Calculations on a neutral gallium vacancy defect in α-gallia [R-3c, #167] (supercell size: 40 atoms, chemical potential limit: Ga-rich) with PBE+D3 (remark: doubtful: it includes the strain energy of another functional's geometry) yield a formation energy of 9.0 eV. Calculations on a free-standing 2D crystal of ordered WSe1.5S0.5 [Cm, #8] (2-layer) with PBE+D3(BJ) (remark: doubtful) yield an IP of 4.7 eV. Calculations on Ni [Fm-3m] with DFT-PBE yield an a-axis lattice constant of 3.517 angstrom. In the lab, Ni (Fm-3m) shows a = 3.524 Å (fcc). With HSE03, we obtain for Cl substituting for S (4-fold site) in In2V2O3S3 [C2] (16.7% Cl) a net μ_spin per cell of 8.459 μB and a maximum local spin moment of 1.577 μB. Calculations on ordered W0.5Mo0.5O3 [Pmn2_1, #31] with rev-vdW-DF2 yield an electron effective mass m* of 0.76 mₑ. With PBEsol+D3, we obtain for the (010) surface of LiBC5 [Amm2] (7.6 Å film) a computed minimum direct energy gap of 1.601 eV. With DFT-PBE, we obtain for a (11-20)-oriented surface of Mg2AsI [R3m, #160] (film thickness 4.5 Å) a computed band gap of 1.9 eV. With DFT-PBEsol, we obtain for a (010)-oriented surface of TiGeO4 [Cmmm, #65] (film thickness 12.9 Å) an IP of 7.8 eV. With DFT (r2SCAN), we obtain for ordered Mg0.25Zn0.75O [Pm-3m, #221] a VRH shear modulus G of 88.51 GPa, a VRH Young's modulus of 229.2 GPa, a mixing energy relative to MgO and ZnO in the Fm-3m structure of -3.519 meV per atom, a Voigt-Reuss-Hill Poisson ratio ν_VRH of 0.295, a vL (polycrystal) of 7.042 km/s and a polycrystalline transverse sound velocity of 3.798 km/s. Calculations on ordered TlSe0.25S0.75 [Fmm2, #42] with DFT (r2SCAN) yield a volume per atom of 27 Å³ per atom. Calculations on antimony replacing phosphorus in LaRu2P2 [I4/mmm, #139] (on 1 of 10 sublattice sites) with DFT-PBEsol yield a substitution energy of 1.6 eV. With DFT-PBEsol, we obtain for a (11-20)-oriented surface of ordered Sn0.25Ge0.75 [R3m, #160] (hydrogen-terminated film, 8.3 Å thick) a distance between the slab's top and bottom atomic planes, not counting H of 6.418 angstrom and a shortest distance between non-H atoms of 2.447 angstrom.